{"compound": "amorphous Si3N4 with 4.3 NH2 and 4.3 NH per nm²", "system": "reaction [C5H7O2]* + TiCl4 → Cl* + [C5H7O2]TiCl3 at a full inhibitor layer of acetylacetone (enol) (bound by Hacac + NH2* → C5H7O2* + NH3; 3.4 per nm²), 1.16 nm² cell", "method": "optB88-vdW//r2SCAN+rVV10", "remark": "not checked against measurements; its edge-sharing tetrahedra may be unusually reactive; one patch of a glass that a learned potential made; the slab has a lower form", "reaction energy (from the separated reactants to the adsorbed products) [eV]": -1.32, "reaction energy (from the separated reactants to the separated products) [eV]": -0.11}